We ran r2SCAN molecular dynamics on the recoil ejection of HfF5 from the surface of rearranged form of amorphous HfO2 with F, then modified (O replaced by 2 F: 3.3 per nm²) (kick along the outward normal to the group HfF5 as a whole with ligands that it shared with its neighbours, which has 1 Hf-O, 1 Hf-F and 4 F-Hf bonds to the surface and whose Hf lies 2.21 Å below the highest atom, 1.19 nm² cell at 0 K, one trajectory after a recoil of 15.99 eV) (remark: may be off, as the trajectory didn't conserve energy well; a learned potential made the glass) and found that its kinetic energy of the HfF5 along the normal (at 141.78 fs) is 5.65 eV, its kinetic energy of the HfF5 along the normal (at 167.52 fs) is 5.31 eV, its kinetic energy of the HfF5 along the normal (at 194.36 fs) is 5.11 eV, its kinetic energy of the HfF5 along the normal (at 221.36 fs) is 4.91 eV, its kinetic energy of the HfF5 along the normal (at 248.36 fs) is 4.71 eV and its kinetic energy of the HfF5 along the normal (at 274.94 fs) is 4.55 eV.